First-principles data

## InGaZnO$_{4}$ in a low-density amorphous state at 5.24 g/cm³, O atom (bonded to 3 In; 3.45 Å from the defect) at an O vacancy holding one H (charge -1; as H on metal; the missing O was bonded to 1 In and 2 Zn; nearest metals Zn at 1.9 Å, In at 2.4 Å, Zn at 2.8 Å, Ga at 3.2 Å and Ga at 3.4 Å)
HSE06 on r2SCAN geometries results
remark: such values missed their lab check; a learned potential made the glass; metals trap two of the electrons, and in HSE06 such forms are almost never as stable as charge +1
NQCC C_Q for ¹⁷O: 5.10 MHz